| crystal | symmetry | system | expt. | theory | remark | result |
|---|---|---|---|---|---|---|
| Se3 Te1 Ti1 Zr1 | P3m1, #156 | neutral V_{Te} defect, supercell of 54 atoms | - | vdW-DF2 | - | N(E) within ~0.4 eV of EF 0.421 states/eV per atom |
| (010) Ru6 Si5 Ti1 surface | Cmmm, #65 | 12.4 Å thick film | - | r2SCAN+SOC | doubtful: it includes the strain energy of another functional's geometry | E_surf 1.6 J m⁻² |
| (100) Ge1 Pt2 Si1 surface | Pmma, #51 | 9.8 Å thick film | - | r2SCAN+rVV10 | doubtful: it includes the strain energy of another functional's geometry | E_surf 0.9 J m⁻² |
| Br2 Ca3 Cu2 O4 | I4/mmm, #139 | 2D sheet, 1 monolayer | - | HSE06+D3(BJ) | - | computed band gap 0.0 eV |
| Hg1 Se2 Zn1 | I-42d, #122 | - | - | HSE | - | volume 26 Å³/atom |
| D03 V3Al | - | - | - | MS-PBEl | - | N(E) within ~0.2 eV of EF 0.818 states/eV per atom; average band velocity magnitude at EF 1.513 10⁵ m/s |
| MgZn3Se4 | P-43m | neutral Se vacancy, 32-atom cell, from the pure elements | - | WC | doubtful: it includes the strain energy of another functional's geometry | formation energy E_f 3.6 eV |
| (100) Ni1 P2 Y1 surface | I-4m2, #119 | 5.7 Å thick film | - | OFR2 | doubtful: it includes the strain energy of another functional's geometry | E_surf 1.7 J m⁻² |
| InTeS2 | R-3m | (11-20) surface, 13.2 Å film | - | r2SCAN+D3(BJ) | - | electron work function 4.7 eV |
| pseudo-hollandite TlCr5S8 | - | neutral V_{Cr} defect (site 1 of 3), 28 atoms per supercell, pure elements as reference | - | r2SCAN+rVV10 | not the ground state; doubtful: it includes the strain energy of another functional's geometry | formation energy E_f 4.6 eV |
| (110) As1 Pd1 Ru1 surface | F-43m, #216 | 10.1 Å thick film | - | PET-MAD-S 1.6 (machine-learned potential) | - | E_surf 1.6 J m⁻² |
| Au2In3Sb | P-4m2 | Ga substituting for Au, 1 in 8 | - | OFR2 | doubtful: it includes the strain energy of another functional's geometry | substitution energy E_sub 0.9 eV |
| TiVO4 | C2221 | (110) surface, 13.8 Å film | - | WC | - | N(E) within ~0.2 eV of EF 0.291 states/eV per atom; spin polarization near the Fermi level 92.22 %; maximum local spin moment 1.338 μB |
| Ta5 W4 Zn1 | P4/mmm, #123 | - | - | r²SCAN | - | cell length a 3.252 angstrom; lattice constant c 15.74 angstrom; theoretical density 17.01 g/cc; mean nearest-neighbour distance 2.779 angstrom; minimum nearest-neighbour distance 2.753 angstrom |
| beta-moly disilicide | - | Pd_{Si} defect, 1 out of 18 | - | r²SCAN | - | substitution energy E_sub 1.0 eV |
| rhombohedral tetraaluminium tricarbide | - | Se_{C} defect (5-fold site), 1 out of 27 | undoped Al4C3 (R-3m): band gap = 2.0 eV (approximate value) | r²SCAN | - | computed largest gap near EF 1.781 eV; computed highest occupied to lowest unoccupied eigenvalue gap 0.000 eV |
| (100) Cu1 Ti1 Zr1 surface | P4/nmm, #129 | 6.1 Å thick film | - | GGA-PBEsol | - | E_surf 2.2 J m⁻² |
| (010) As2 S1 Sc3 surface | Immm, #71 | 10.7 Å thick film | - | AM05 | doubtful: it includes the strain energy of another functional's geometry | E_surf 0.7 J m⁻² |
| Ga1 Ni3 Te2 | - | 2D sheet | - | HSE | - | N(E) within ~0.4 eV of EF 0.406 states/eV per atom |
| Al1 As3 Ga3 P1 | Pc, #7 | - | - | HSE | - | computed largest gap near EF 0.396 eV; computed highest occupied to lowest unoccupied eigenvalue gap 0.396 eV |
| Co1 Fe2 Ir3 Ti6 | I4mm, #107 | - | - | r²SCAN | doubtful: the reference from which the result counts may be unsound | ΔE_mix vs. P4/mmm Ti3FeIr2 and P4/mmm Ti3FeCo2 -52.02 meV per atom |
| Ga1 In4 N5 | Imm2, #44 | neutral H_{i} defect, 30 atoms per supercell, pure elements as reference | - | GAM | doubtful: it includes the strain energy of another functional's geometry | formation energy E_f 0.8 eV |
| BaRh2In | R-3m | (10-10) surface, 5.3 Å film | - | LDA | - | electron work function 2.4 eV |
| Nb1 O4 Sb1 | C2/c, #15 | - | - | HSE | - | E_f -2.1 eV per atom |
| Ca3 Mg1 O8 | R-3, #148 | - | - | SevenNet-l3i5 (machine-learned potential) | - | aggregate shear-wave velocity VS 2.953 km/s; θD from elastic constants 426.1 K |
| Ir2 V1 | I4_1/amd, #141 | - | - | GGA-PBEsol | - | N(E) within ~0.4 eV of EF 0.855 states/eV per atom; spin polarization near the Fermi level 4.12 %; VRH shear modulus G 174.6 GPa; Young's modulus E in the Hill approximation 445.5 GPa; C11 514.8 GPa; C12 250.0 GPa |
| Hf1 S5 Se3 Sn3 | Pm, #6 | neutral Se_{S} defect (site 5 of 5), supercell of 36 atoms | - | N12-SX | - | computed largest gap near EF 1.191 eV; computed highest occupied to lowest unoccupied eigenvalue gap 1.191 eV |
| YCuP | P-6m2 | (11-20) surface, 11.7 Å film | - | v2-sregTM | doubtful | N(E) within ~0.2 eV of EF 0.602 states/eV per atom |
| B4 Ti3 | C2/m, #12 | Cd_{Ti} defect (7-fold site), 1 out of 15 | - | GGA-PBEsol | - | substitution energy E_sub 3.7 eV |
| Al2 As2 Cs2 O9 | P-1, #2 | Si_{As} defect, 1 out of 4 | - | GGA-PBEsol | - | computed largest gap near EF 3.707 eV; computed highest occupied to lowest unoccupied eigenvalue gap 0.259 eV |
| (11-20) Ag1 Co3 Ni2 surface | P-6m2, #187 | 5.1 Å thick film | - | GGA-PBEsol | - | E_surf 2.2 J m⁻² |
| Ga1 In1 Mg14 | P4/mmm, #123 | Li_{Ga} defect, 1 out of 4 | - | optB88-vdW | doubtful | N(E) within ~0.4 eV of EF 0.372 states/eV per atom |